Computed values

TlYbInTe3 in Cmcm
functional: r2SCAN+rVV10
normalized first moment of the occupied Te 5p projected density of states about E_F: -3.17 eV

monoclinic BaLa4Se5 in C2/m
functional: r2SCAN+rVV10
normalized first moment of the occupied Se 4p projected density of states about E_F: -4.28 eV

cubic AlAsNi in F-43m
functional: r²SCAN
normalized first moment of the occupied As 4p projected density of states about E_F: -5.14 eV

orthorhombic LiNpS4Ti in Imma
functional: r²SCAN
normalized first moment of the occupied S 3p projected density of states about E_F: -3.32 eV

Tl2AgCrS4 in C2/c
functional: r2SCAN+rVV10
normalized first moment of the occupied Cr 3d projected density of states about E_F: -3.01 eV
3p-projected electron count per S site in the occupied bands: 4.5
normalized first moment of the occupied S 3p projected density of states about E_F: -2.96 eV

shandite Co3InS2Sn
functional: r²SCAN
normalized first moment of the occupied Sn 5s projected density of states about E_F: -7.77 eV
5p-projected electron count per Sn site in the occupied bands: 2.5
normalized first moment of the occupied Sn 5p projected density of states about E_F: -3.89 eV
3p-projected electron count per S site in the occupied bands: 4.4
normalized first moment of the occupied S 3p projected density of states about E_F: -5.04 eV

Cs2Ce4Cu4S9 in C2/m
functional: r²SCAN
normalized first moment of the occupied Cu 3d projected density of states about E_F: -2.71 eV
3p-projected electron count per S site in the occupied bands: 4.8
normalized first moment of the occupied S 3p projected density of states about E_F: -3.80 eV

tetragonal La4PTe3 in I4/mmm
functional: r2SCAN+rVV10
normalized first moment of the occupied Te 5s projected density of states about E_F: -12.20 eV
5p-projected electron count per Te site in the occupied bands: 4.4
normalized first moment of the occupied Te 5p projected density of states about E_F: -3.97 eV

monoclinic Ag2Se8Sn3 in C2/m
functional: r2SCAN+rVV10
normalized first moment of the occupied Se 4p projected density of states about E_F: -2.45 eV

In4AsS3 in I4/mmm
functional: r²SCAN
normalized first moment of the occupied As 4p projected density of states about E_F: -3.52 eV
3p-projected electron count per S site in the occupied bands: 4.6
normalized first moment of the occupied S 3p projected density of states about E_F: -4.19 eV

LaCuAsP in I4/mmm
functional: r²SCAN
normalized first moment of the occupied As 4s projected density of states about E_F: -10.51 eV
4p-projected electron count per As site in the occupied bands: 3.4
normalized first moment of the occupied As 4p projected density of states about E_F: -2.86 eV
3p-projected electron count per P site in the occupied bands: 4.0
normalized first moment of the occupied P 3p projected density of states about E_F: -3.17 eV

orthorhombic CRu2SiY in Cmcm
functional: r²SCAN
normalized first moment of the occupied C 2p projected density of states about E_F: -4.39 eV